{"formula": "AuNiTi₂", "sg": "P4mm", "xc": "r2SCAN-L", "electronic density of states near the Fermi level (within about 0.2 eV) [states/eV per atom]": 0.722, "average Fermi velocity [10⁵ m/s]": 2.960}
{"formula": "SrNbO3", "sg": "P4/mbm", "xc": "r2SCAN meta-GGA", "electronic density of states near the Fermi level (within about 0.2 eV) [states/eV per atom]": 0.247, "E − E(I4/mcm) [meV atom⁻¹]": -4.21}
{"formula": "FeSi", "sg": "Pm-3m", "case": "(111) plane strained biaxially by -1%", "xc": "LAK", "electronic density of states near the Fermi level (within about 0.2 eV) [states/eV per atom]": 0.144, "strain energy per atom [meV atom⁻¹]": 2.867, "mean biaxial stress (tension positive) [GPa]": -4.500}
{"formula": "Co₂Sn₃", "sg": "P-3m1", "xc": "HSE06 hybrid DFT", "electronic density of states near the Fermi level (within about 0.2 eV) [states/eV per atom]": 0.297, "G_VRH [GPa]": 26.42, "E_VRH [GPa]": 74.06, "c11 [GPa]": 144.7, "c12 [GPa]": 107.4, "c13 [GPa]": 106.4}
{"formula": "AuGeIn₂Sr", "sg": "I4mm", "case": "[110] axis strained uniaxially by +0.5%", "xc": "HSE03", "electronic density of states near the Fermi level (within about 0.2 eV) [states/eV per atom]": 0.233, "strain energy per atom [meV atom⁻¹]": 0.135, "uniaxial stress σ (positive in tension) [GPa]": 0.364}
{"formula": "Ca₂Cu₂In", "sg": "Immm", "xc": "HSEsol", "electronic density of states near the Fermi level (within about 0.2 eV) [states/eV per atom]": 0.321}
{"formula": "S₅Sn₄", "sg": "I4/m", "case": "(110) plane strained biaxially by -1.2%", "xc": "DFT (PBEsol)", "electronic density of states near the Fermi level (within about 0.2 eV) [states/eV per atom]": 0.407, "strain energy per atom [meV atom⁻¹]": 2.147, "mean biaxial stress (tension positive) [GPa]": -1.239}
{"formula": "Au₂BaSn", "sg": "R-3m", "xc": "DFT-LDA", "electronic density of states near the Fermi level (within about 0.2 eV) [states/eV per atom]": 0.470, "average Fermi velocity [10⁵ m/s]": 6.849}